{"compound": "rock-salt EuO", "system": "(110) facet, 5.3 Å film", "method": "r2SCAN", "magnetization M [μB/atom]": 3.5}
{"compound": "Fe2Ni", "space_group": "I4/mmm", "system": "(110) facet, 8.8 Å film", "method": "PBEsol", "magnetization M [μB/atom]": 2.0}
{"compound": "Co", "system": "thin (110)-oriented layer, about 9 Å thick, with Fe for the outermost Co", "method": "PBEsol", "magnetization M [μB/atom]": 2.0}
{"compound": "B2 FeRh", "space_group": "Pm-3m", "system": "(110) surface, 12.8 Å film", "method": "optB88-vdW", "magnetization M [μB/atom]": 2.1}
{"compound": "IrV", "system": "(110) film, about 8 Å thick, with Rh for the outermost Ir", "method": "PBEsol", "magnetization M [μB/atom]": 0.0}
{"compound": "RuFe", "system": "thin (110)-oriented layer, about 8 Å thick, with Ni for the outermost Ru", "method": "PBE", "magnetization M [μB/atom]": 1.9}
{"compound": "Ge2RhVTe6", "system": "freestanding sheet", "method": "optB88-vdW", "magnetization M [μB/atom]": 0.2}
{"compound": "ZnAlCrS4", "space_group": "Imma", "method": "HSE06", "magnetization M [μB/atom]": 0.4}